Computed values

When Ti2CH3 [No. 164] (element: Ti) is calculated with DFT (r2SCAN), the mean screening shift of Ti 2p3/2 is 0.01 eV.